First-principles data

We ran MACE-MPA-0 (machine-learned potential) on CaMgSn2Al in No. 119 and found that its elastic modulus C44 is 0.87 GPa and its Hill-averaged Poisson ratio is 0.438.